Computed values

At the r2SCAN level, SrRuP (P4/nmm) (-1.6% biaxial strain in the (001) plane) shows a lattice strain perpendicular to the (001) planes of 1.269 %.